an interfacial Ge dangling bond (Si₂Ge back-bonds) at SiO₂ on unstrained Si₀.₅Ge₀.₅(001) (at a depth of 1.4 Å in the Si₀.₅Ge₀.₅ from interface 1) was studied in TASK (remark: one site in one model; the same calculation in HSE06 failed its lab check on Si and SiC), where its transition level above valence band of Si0.5Ge0.5 (0/-1) equals 0.51 eV.